Calculated properties

(SF3)(BF4) (R3m, #160) was studied in BSE on r2SCAN, where its linear dichroism of the S K edge equals 2.15 Mb and its depth of the S K edge's first peak under the conduction band by the Bethe-Salpeter equation equals 7.7 eV.